Computed values

Calculations on GeNb₂ [I4/mcm] with MS-B86bl yield a mean density of states in a window of roughly ±0.4 eV centred on EF of 0.700 states/eV per atom.